Calculations on the reaction [C2H6N]* + Hf(MeCp)2Me(OMe) → Me* + [C2H6N]Hf(MeCp)2(OMe) (Hf(MeCp)2Me(OMe) = methoxo(methyl)bis(methylcyclopentadienyl)hafnium) at a full inhibitor layer of bis(dimethylamino)dimethylsilane (bound by SiMe2(NMe2)2 → SiC4H12N* + C2H6N*; 1.3 per nm²) on clean W(110) surface (simulation cell cross-section 1.48 nm²) with r2SCAN+rVV10 (remark: not checked against measurements; from a constrained structure, not a true saddle) yield a transition-state energy referenced to the reactants at infinite separation of 2.01 eV and a ΔE‡ (from the adsorbed state) of 2.80 eV.

With PBE0-D3(BJ) on r2SCAN+rVV10 geometries, we obtain for the reaction Zn-O + H2O → Zn-OH + H-O of one molecule with one Zn-O bond in amorphous Zn2SiO4 network (one representative bond of length 1.9 Å between the attacked Zn (bound to 4 O) and the departing O (bound to 1 Si and 2 Zn, at 113° and 119° to the bond)) (remark: barely checked against measurements; a learned potential made the glass; other bonds change too; probably about 0.2 eV too low, to judge by coupled cluster on molecules; the search is unsure in glasses with a metal; the attacked bond doesn't fully break; includes a lasting rearrangement of the glass; a higher saddle may lie on the way) a barrier height ΔE‡ relative to the infinitely separated molecule and glass of 1.35 eV.

Calculations on the reaction O-H* + Mo(NtBu)2(NMe2)2 → O-Mo(NtBu)2(NMe2)* + HNMe2 (Mo(NtBu)2(NMe2)2 = bis(tert-butylimido)bis(dimethylamido)molybdenum) at a full inhibitor layer of butylphosphonic acid (bound by BuPO3H2 + OH* → PC4H10O3* + H2O; 5.4 per nm²) on amorphous Al2O3 surface bearing 7.2 OH groups per nm² (simulation cell cross-section 1.11 nm²) with ωB97M-V//r2SCAN+rVV10 (remark: not checked against measurements; from a constrained structure, not a true saddle; one patch of a glass that a learned potential made; the reference layer relaxed to a lower form; the slab has a lower form) yield a transition-state energy referenced to the reactants at infinite separation of 16.75 eV and a ΔE_TS = E_TS(with inhibitor) − E_TS(without inhibitor), best site on each surface of 17.99 eV.

Calculations on the reaction O-H* + RuCp2 → O-Ru(C5H5)* + CpH (RuCp2 = bis(cyclopentadienyl)ruthenium) at a full inhibitor layer of acetic acid (bound by AcOH + OH* → C2H3O2* + H2O; 3.4 per nm²), less one molecule per cell, on amorphous SiO2 surface bearing 4.1 OH groups per nm² (simulation cell cross-section 1.45 nm²) with HSE06-D3(BJ)//r2SCAN+rVV10 (remark: not checked against measurements; one patch of a glass that a learned potential made; the slab has a lower form) yield a transition-state energy referenced to the reactants at infinite separation of 1.78 eV, a ΔE‡ (from the adsorbed state) of 2.47 eV, a ΔE_TS = E_TS(with inhibitor) − E_TS(without inhibitor), best site on each surface of 1.01 eV, a ΔE, separated reactants → adsorbed products of 0.86 eV and a reaction energy to the fully separated products, referenced to the separated reactants of 2.00 eV.

With rev-vdW-DF2//r2SCAN+rVV10, we obtain for the reaction RuO4 → RuO3* + O* at a full inhibitor layer of 3-hexyne (bound by hexyne → C6H9* + ½ H2; 3.2 per nm²) on clean Ru(0001) surface (simulation cell cross-section 1.57 nm²) (remark: not checked against measurements; from a constrained structure, not a true saddle; its electronic state is in doubt; the top may be a constrained point on the way into the layer) a transition-state energy referenced to the reactants at infinite separation of -0.58 eV and a ΔE_TS = E_TS(with inhibitor) − E_TS(without inhibitor), best site on each surface of 3.96 eV.

With r2SCAN+rVV10, we obtain for the reaction O-H* + Hf(NMe2)4 → O-Hf(NMe2)3* + HNMe2 (Hf(NMe2)4 = tetrakis(dimethylamido)hafnium) on disordered RuO2/Ru(0001) with 3.8 OH nm⁻², a stand-in for ruthenium's native oxide (simulation cell cross-section 1.57 nm²) (remark: this method missed its lab check on barriers; one patch of a glass that a learned potential made) a transition-state energy referenced to the reactants at infinite separation of -3.33 eV.

With rev-vdW-DF2 on r2SCAN+rVV10 geometries, we obtain for the reaction Si-Si + HF → Si-F + H-Si of one molecule with one Si-Si bond in hydrogenated amorphous silicon carbide (SiC:H) with 42% H (modelled as Si40C44H60) (mean over 3 typical bonds) (remark: barely checked against measurements; the glass is a bond-switching model; probably about 0.2 eV too low, to judge by coupled cluster on molecules; many such bonds gave no path; at some sites the attacked bond doesn't fully break) a barrier height ΔE‡ relative to the infinitely separated molecule and glass of 1.62 eV and an E_act with respect to the molecule's most favorable state next to the bond of 1.99 eV.

With optB88-vdW//r2SCAN+rVV10, we obtain for the reaction MoOCl4 → MoOCl3* + Cl* at a full inhibitor layer of butanal (bound by butanal → C4H7O* + ½ H2; 5.9 per nm²), less one molecule per cell, on clean Mo(110) surface (simulation cell cross-section 1.54 nm²) (remark: not checked against measurements; from a constrained structure, not a true saddle; the top may be a constrained point on the way into the layer) a transition-state energy referenced to the reactants at infinite separation of -1.07 eV.